Simulation summary

With r²SCAN, we obtain for a neutral vacant Ru site in tetragonal Al3Cu2Ru (space group P4/mmm) (24-atom supercell) (remark: doubtful) a DOS near EF (about ±0.4 eV) of 0.269 states/eV per atom.